compound; symmetry; case; theory; remark; average volume per atom [Å³ per atom]
O1-nickel(IV) oxide; P-3m1, trigonal; uniaxial strain ε = -0.8% along [1-100]; optB88-vdW; doubtful: it relaxed to a cell whose proportions differ from the given one's by over 8%; 10
Ni2CuPtFe; Cm, monoclinic; 20% unlike-species pairs, R3m ordering; EAM (force field); -; 12